Within Boltzmann equation in the hybrid HSE06, Sr3IrO6 [P21/c] (remark: without scattering by spins) is found to have a ratio of the largest to the smallest principal lattice thermal conductivity at 300 K calculated with the HSE06 hybrid functional of 1.2, a HSE06 lattice thermal conductivity along the least conductive direction at 300 K of 1.79 W m⁻¹ K⁻¹ and a HSE06-BTE ⟨κl⟩ at 300 K of 1.95 W m⁻¹ K⁻¹. LiAlSi7As2 [P-3m1] was studied in Boltzmann equation in the hybrid HSE06 (remark: without scattering by electrons; metallic, and in good metals electrons carry most of the heat; the lattice part leaves out scattering by electrons, so may be too high), where its ratio of the largest to the smallest principal lattice thermal conductivity at 300 K calculated with the HSE06 hybrid functional equals 9.3, its HSE06 lattice thermal conductivity along the least conductive direction at 300 K equals 3.42 W m⁻¹ K⁻¹ and its HSE06-BTE ⟨κl⟩ at 300 K equals 22.24 W m⁻¹ K⁻¹. AlV3O6F2 [C2/m] was studied in Boltzmann equation in the hybrid HSE06 (remark: without scattering by spins), where its ratio of the largest to the smallest principal lattice thermal conductivity at 300 K calculated with the HSE06 hybrid functional equals 2.1, its HSE06 lattice thermal conductivity along the least conductive direction at 300 K equals 16.24 W m⁻¹ K⁻¹ and its HSE06-BTE ⟨κl⟩ at 300 K equals 25.31 W m⁻¹ K⁻¹.